Simulation summary

MgRu$_2$ZnGa$_2$ [#164] | r2SCAN meta-GGA | volumetric mass density: 8.359 g/cc | mean NN distance: 2.576 Å | a-axis length: 4.328 Å | unit cell dimension c: 5.281 Å | mean Ru-site bond distance (CN = 14): 2.831 Å
PtPd5 [P-6m2] | r2SCAN meta-GGA | volumetric mass density: 13.38 g/cc | mean NN distance: 2.739 Å | a-axis length: 2.739 Å | unit cell dimension c: 13.90 Å | mean Pd-site bond distance (CN = 12): 2.770 Å
I8Br3Cl [P1] | r2SCAN+D3(BJ) | volumetric mass density: 4.306 g/cc | mean NN distance: 2.699 Å | a-axis length: 7.265 Å | unit-cell edge length b: 7.517 Å | unit cell dimension c: 9.593 Å | average Br nearest-neighbor distance: 2.614 Å
BaPb2S3 [P-3m1] | r2SCAN meta-GGA | volumetric mass density: 6.241 g/cc | mean NN distance: 3.044 Å | a-axis length: 4.338 Å | unit cell dimension c: 10.58 Å | mean Pb-site bond distance (CN = 6): 3.026 Å
In$_2$Ga$_2$BSb$_5$ [#119] | r2SCAN meta-GGA | volumetric mass density: 5.677 g/cc | mean NN distance: 2.616 Å | a-axis length: 4.298 Å | unit cell dimension c: 31.31 Å | average distance from the Sb site to the atoms in its nearest-neighbour shell: 2.633 Å
CoPd$_3$Ni$_8$ [#12] | r2SCAN meta-GGA | volumetric mass density: 9.918 g/cc | mean NN distance: 2.474 Å | a-axis length: 7.330 Å | unit-cell edge length b: 7.333 Å | unit cell dimension c: 5.591 Å | lattice angle β of the conventional cell: 109.2 °
BaSrBiF [P4/nmm] | r2SCAN meta-GGA | volumetric mass density: 5.683 g/cc | mean NN distance: 3.041 Å | a-axis length: 5.164 Å | unit cell dimension c: 9.926 Å | mean Sr-site bond distance (CN = 8): 3.490 Å
Ga$_4$PBi$_2$Sb [#160] | r2SCAN meta-GGA | volumetric mass density: 6.267 g/cc | mean NN distance: 2.578 Å | a-axis length: 4.297 Å | unit cell dimension c: 42.23 Å | mean Bi-site bond distance (CN = 4): 2.696 Å
Cu$_2$Pb$_3$Se$_2$Te$_3$ [#160] | r2SCAN meta-GGA | volumetric mass density: 8.074 g/cc | mean NN distance: 2.900 Å | a-axis length: 4.172 Å | unit cell dimension c: 52.78 Å | mean Cu-site bond distance (CN = 6): 2.794 Å
MgYScHfO$_6$ [#146] | HSE06 hybrid DFT | volumetric mass density: 5.915 g/cc | mean NN distance: 2.071 Å | a-axis length: 5.435 Å | unit cell dimension c: 14.24 Å | Y–neighbour distance averaged over the 6 closest atoms: 2.282 Å | Sc–neighbour distance averaged over the 6 closest atoms: 2.137 Å
SrMg$_2$Sb$_2$ [#139] | HSE06 hybrid DFT | volumetric mass density: 4.309 g/cc | mean NN distance: 3.028 Å | a-axis length: 4.481 Å | mean Sb-site bond distance (CN = 4): 2.868 Å; vs experiment: SrMg2Sb2 (Al2CaSi2 type, P-3m1): density 4.2 g/cm³ (X-ray density)
Zr$_2$VGaN [#36] | r2SCAN meta-GGA | volumetric mass density: 6.881 g/cc | mean NN distance: 2.268 Å | a-axis length: 3.256 Å | unit-cell edge length b: 10.73 Å | unit cell dimension c: 8.760 Å | Zr–neighbour distance averaged over the 2 closest atoms: 2.248 Å
Ag$_5$AuIn$_2$ [#139] | r2SCAN meta-GGA | volumetric mass density: 10.92 g/cc | mean NN distance: 2.915 Å | a-axis length: 5.830 Å | unit cell dimension c: 8.642 Å | mean Ag-site bond distance (CN = 12): 2.962 Å
ordered ZrSe$_{0.75}$S$_{1.25}$ [#8] | r2SCAN+D3(BJ) | volumetric mass density: 4.364 g/cc | mean NN distance: 2.592 Å | a-axis length: 25.02 Å | unit-cell edge length b: 3.719 Å | unit cell dimension c: 6.429 Å | lattice angle β of the conventional cell: 104.2 °
SnPb$_2$O$_4$ [#1] | r2SCAN+rVV10 | volumetric mass density: 8.052 g/cc | mean NN distance: 2.103 Å | a-axis length: 5.062 Å | unit-cell edge length b: 5.844 Å | unit cell dimension c: 8.379 Å | Sn–neighbour distance averaged over the 3 closest atoms: 2.062 Å
Ag$_3$TiF$_7$ [#8] | r2SCAN meta-GGA | volumetric mass density: 5.632 g/cc | mean NN distance: 2.051 Å | a-axis length: 7.610 Å | unit-cell edge length b: 7.376 Å | unit cell dimension c: 6.114 Å | lattice angle β of the conventional cell: 119.9 °